DFT results

beta-PbO₂ (1 1 0) surface in P4₂/mnm, 14.1 Å film by HSEsol → computed band gap 0.65 eV; vs experiment: bulk PbO2 (β, P42/mnm): optical gap = 1.7 eV
Mo3S4Te2 in Cm by hybrid DFT (HSE06) → computed band gap 1.18 eV
ScAlN₂ (1 1 0) surface in P4/nmm, 10.8 Å film by r2SCAN+rVV10 → computed band gap 1.19 eV
LaPd₂Ga (112̄0) surface in P6₃/mmc, 11.0 Å film by DFT (r2SCAN) → computed band gap 0.00 eV